Calculated properties

Calculations on the band of the C-C stretch of CH bonded to two C and Pt (mixed with the bend of CH bonded to two C and Pt; the 2nd highest in wavenumber of 4 such; one mode per cell) at the reacting site after the step Pt(MeCp)Me3 → C9H15Pt* + H* (Pt(MeCp)Me3 dissociates at a C-H bond of the ring's methyl) on (2×2)-O/Ru(0001), 0.25 ML in hcp hollow sites (1.0 nm² cell) with DFT-PBEsol (remark: the product may have lower forms) yield an average bond length for the stretching mode of 1.426 Å.
Calculations on an O atom (bonded to 4 Zn at 1.93 to 2.28 Å) in amorphous In-Zn-O with In:Zn = 1:5 (defect-free, quenched sample 4) with LAK on r²SCAN geometries (remark: such values missed their lab check; a learned potential made the glass) yield an electric quadrupole coupling constant C_Q of the O-17 nucleus of 0.86 MHz.
Calculations on the reaction O-H* + HfCl4 → O-HfCl3* + HCl (first ligand exchange) on chlorinated α-Al2O3(0001) (5.1 nm⁻² terminal Cl, 5.1 nm⁻² bridging OH) (1.37 nm² cell) with HSE06-D3(BJ)//r²SCAN+rVV10 (remark: not checked against measurements; includes a rearrangement after desorption) yield an E_des of the gas-phase product of -0.22 eV.
With binary-encounter-Bethe (BEB) theory on G0W0 levels//ωB97X-D3(BJ), we obtain for gaseous Zr(NMe2)2(OH)2 (name: bis(dimethylamido)dihydroxozirconium) (remark: not checked against measurements) a total ionisation cross section σ_ion for 10 eV electrons of 0.661 Å², a total ionisation cross section σ_ion for 12 eV electrons of 1.71 Å², a total ionisation cross section σ_ion for 15 eV electrons of 4.41 Å², a total ionisation cross section σ_ion for 20 eV electrons of 10.2 Å², a total ionisation cross section σ_ion for 30 eV electrons of 18.4 Å² and a total ionisation cross section σ_ion for 50 eV electrons of 25.2 Å².
Calculations on the reaction O-Fe(iPr-amd)* + NH3 → O-Fe(NH2)* + HiPr-amd (co-reactant's ligand exchange; following O-H* + Fe(iPr-amd)2 → O-Fe(iPr-amd)* + HiPr-amd; the grafted Fe is bonded to one O and one OH of the surface; iPr-amd = N,N'-diisopropylacetamidinato) on low-cristobalite SiO2(101) with 4.9 single silanol groups per square nanometre (1.63 nm² cell) with r²SCAN+rVV10 yield a QTAIM (Bader) charge of the reacting Fe atom at the transition state of 1.36 e and a QTAIM (Bader) charge of the reacting H atom at the transition state of 0.51 e.
Calculations on gaseous Pd(MeCp)(allyl) (name: (allyl)(methylcyclopentadienyl)palladium) with binary-encounter-Bethe (BEB) theory on G0W0 levels//ωB97X-D3(BJ) (remark: not checked against measurements) yield a Maxwell-averaged electron ionisation rate coefficient ⟨σv⟩ at Te = 2 eV of 1.8e-15 m³/s, a Maxwell-averaged electron ionisation rate coefficient ⟨σv⟩ at Te = 3 eV of 1e-14 m³/s, a Maxwell-averaged electron ionisation rate coefficient ⟨σv⟩ at Te = 5 eV of 5.3e-14 m³/s and a Maxwell-averaged electron ionisation rate coefficient ⟨σv⟩ at Te = 10 eV of 2.4e-13 m³/s.
With DFT-r2SCAN, we obtain for interstitial H next to interstitial H in zinc-blende ZnS (F-43m) (charge 0, D2d symmetry, local vibrational mode: the 3rd highest of 4, mainly a rattling of the whole H2 molecule) a fraction of the mode's kinetic energy on one of the two H atoms of the defect of 0.48, a mode kinetic energy fraction on the second of the defect's two H atoms of 0.48 and an angle between ⟨100⟩ and the displacement of the other of the two H atoms in the defect of 1 °.
With DD-r²SCAN, we obtain for a H–Zn defect pair (H_i–Zn_In) in bixbyite In2O3 (on the In site with 6 O neighbours at a mean 2.19 Å, net spin 1 μB at charge +1 and 0 μB at charge 0, in a metastable form at charge +1) (remark: the carrier changes its orbital on the way; such barriers missed their lab check, and real ones can be far lower) a classical barrier for electron capture at charge state +1 (configuration-coordinate diagram) of 0.29 eV and a nonradiative electron capture barrier in the Marcus approximation, charge state +1 before capture of 0.63 eV.
Calculations on AlH2(N,N'-dimethylacetamidinato) on the (0001) surface of cobalt (Me-amd: N,N'-dimethylacetamidinate) with rev-vdW-DF2 yield a shortest Al–Co bond length between adsorbate and surface of 2.37 Å, a shortest N–Co bond length between adsorbate and surface of 2.00 Å, a shortest H–Co bond length between adsorbate and surface of 1.57 Å, an Al–N bond length in the adsorbate of 2.03 Å, a maximum C–N bond distance in the adsorbate of 1.48 Å and an intramolecular C–C bond length of the adsorbed species of 1.50 Å.
Calculations on a supported Pd_3 cluster on the θ-TaN(0001) surface with a complete NH layer in the next N positions (lowest form found, unreacted with the surface) with r²SCAN+rVV10 (remark: this method missed its lab check; the program warned about an electronic state; the slab's magnetism may be an artefact; this method wrongly makes the bulk metal magnetic; an idealized termination) yield an energy per atom above the bulk-metal reference of 2.38 eV.
With TASK, we obtain for a dangling Si bond with mixed Si2O back-bonding and added S, near the interface of HfO2/SiO2 on Si(001) (0.5 Å into the Si from interface 4, the lower (001) face of Si against SiO2) (remark: one site in one model; shallow levels aren't counted; a lower structure may be missing; its depth differs with its charge) a stable charge state throughout the Si band gap of -1 e.
With DFT-r2SCAN, we obtain for a N–S defect pair (N_i–S_Si) in Si (charge 0, Cs symmetry, local vibrational mode: the 2nd highest of 3) (remark: a nearby empty level may soften the modes too much; may depend on the cell's size and k-points) an isotopic shift in harmonic frequency on replacing the defect's ¹⁴N with ¹⁵N of -13.1 cm⁻¹ and a Δω_harm (²⁸Si→³⁰Si, one Si at 1.74 Å from defect N) of -6.9 cm⁻¹.
With PBEsol ΔSCF on r²SCAN+rVV10 geometries, we obtain for a surface O atom (bonded to 2 Hf, and to Si of the adsorbate; 0.1 Å below the adsorbate-free surface's top heavy atom) beside reacted SiF4 (split into F3Si (on Hf and O) and F (on Hf)) on fluorinated monoclinic HfO2(001) surface with 7.6 bridging F atoms per nm² (coverage 0.95 per nm²) (remark: its lab check passed, but had no case like this; one of several forms of this termination; the surface is metastable, as it has a lower form; other products may be lower) a binding energy Eb of the oxygen 1s level with respect to the vacuum level of the surface without adsorbates (calibrated to one measured line) of 538.11 eV and an O 1s BE shift from the substrate signal of 1.60 eV.
With DFT-r2SCAN, we obtain for an In atom (neighbours O at 2.08, 2.08 and 2.20 Å; nearest metal Zn at 3.04 Å; 4.01 Å from the defect) with the most spin in its sphere at an O vacancy holding one H (charge 0; as H on metal; the missing O was bonded to 2 Ga and 1 Zn; nearest metals Zn at 1.8 Å, Ga at 2.0 Å, Ga at 2.8 Å, Ga at 3.7 Å and Ga at 4.0 Å) in amorphous InGaZnO4 of low density (5.24 g/cm³) (remark: a learned potential made the glass; this form is never the stable one in HSE06) a s-orbital spin population in the atom's PAW sphere of 0.202 electrons, a l = 1 projected spin population in the atom's PAW augmentation sphere of 0.090 electrons and a nd↑ − nd↓ in the atom's PAW sphere of -0.003 electrons.
Calculations on an Au substitutional on Si in zinc-blende SiGe (F-43m) (an ordered alloy, charge -1, atom: Si with 4 Ge at 2.35 to 2.40 Å, 4.0 Å from the defect) with HSE06 ΔSCF on r²SCAN geometries (remark: such values missed their lab check; the ground state's spin is unsure; one k-point can split like atoms by about 0.3 eV; the frozen core may make Si's shifts 10 to 20% too large) yield a Si 2p XPS chemical shift relative to the defect-free host of -0.43 eV.
Calculations on W on one Mo site paired with F displaced from the center of a second, vacant Mo site in Mo (Im-3m) (108-site supercell, 4.58 Å apart, on lattice sites 4.46 Å apart, sharing 1 host neighbour, F beside 5 Mo) with RPBE on rescaled r²SCAN geometries (remark: the same calculation in r2SCAN missed its lab check on indium's pairs in Cu and Ag; may include binding to the vacancy beside F) yield an Eb (positive if bound) of 0.007 eV.
Calculations on an O atom (bonded to 1 In and 2 Ga; 3.27 Å from the defect) at an O vacancy (charge 0; the missing O was bonded to 1 In and 2 Ga; nearest metals Ga at 1.5 Å, In at 1.9 Å, Ga at 2.4 Å, Ga at 3.3 Å and Ga at 3.7 Å) in amorphous In-Ga-Zn oxide (In:Ga:Zn = 2:3:1) with LAK on r²SCAN geometries (remark: such values missed their lab check; a learned potential made the glass) yield an electric quadrupole coupling constant C_Q of the O-17 nucleus of 2.19 MHz.
Calculations on a N–Al defect pair (N_C–Al_Si) in 3C-SiC (in its lowest form at each charge) with DFT-HSE06 (remark: not checked against measurements) yield an Ω_rel at q = 0 of 0.5 Å³, a dE_f/dε for biaxial strain in the (001) plane, tension positive, q = 0 of -10 meV/%, a minimum ∂E_form/∂ε over orientations, uniaxial tension along [110] with lateral relaxation, charge state 0 of -7 meV/% and a maximum ∂E_form/∂ε over orientations, uniaxial tension along [110] with lateral relaxation, charge state 0 of -4 meV/%.
With r²SCAN on r²SCAN+rVV10 geometries, we obtain for HfS2 (P-3m1) with 5.56% N substitution for S (1.7×10²¹ cm⁻³) (bulk layered crystal, periodic array of neutral dopants, at the undoped r2SCAN+rVV10 lattice, no spin-orbit coupling) (remark: not checked against measurements) a computed band gap of the pristine host of 1.387 eV.
With RPBE//rev-vdW-DF2, we obtain for surface-bound SiH3CH3 on silicon-terminated Mo5Si3(110) (remark: the same calculation in rev-vdW-DF2 missed its lab check; some starts fell apart, so it may be short-lived) an adsorption energy ΔE_ads (exothermic negative) of -0.49 eV and an E_f [CH4(g)/SiH4(g)/H2(g) reference] of -0.17 eV.
With HSE06 ΔSCF on r²SCAN geometries, we obtain for a Mg–Al defect pair (Mg_Ga–Al_Ga) in GaN (charge -1, atom: Mg with 4 N at 2.03 to 2.04 Å, part of the defect) (remark: such values missed their lab check, which had only other elements; the frozen core may make Mg's shifts 10 to 20% too large) a Mg 2p BE shift referenced to the magnesium-on-gallium defect with charge -1 of 0.05 eV.
Calculations on a vacancy–Ge defect pair (V_C–Ge_C) in C (Fd-3m) (charge -1, spin 1/2, about C2h symmetry, nucleus: C with 4 C at 1.52 to 1.56 Å, 1.52 Å from the atom with the most spin, mean of 4 alike) with PBEsol on HSE06 geometries (remark: not a gapped ground state in this method) yield a ¹³C isotropic hyperfine parameter a_iso of -4.24 MHz, an axial component b of the carbon-13 hyperfine tensor (A∥ = a + 2b) of 1.37 MHz and a Voronoi atomic spin population ρ of 0.007 electrons.
With HSE06-D3(BJ)//r²SCAN+rVV10, we obtain for the etch reaction CdF2(s) + CO(g) → CdF2(CO)(g) of bulk crystalline CdF2 (Fm-3m) (remark: only r2SCAN+rVV10 has a lab check's verdict) a ΔE_overall per atom removed of 2.74 eV.
With ωB97X-D3(BJ), we obtain for the gas-phase insertion MoCp2Cl2 + SiCl2 → Mo(SiCl3)Cp2Cl (remark: spin-contaminated) a Δ‡S at 298 K and 1 bar (singlet PES, referenced to separated reactants) of -195.1 J/(mol K) and a ZPE correction to the singlet barrier height measured from the isolated reactants of 1.6 kJ mol⁻¹.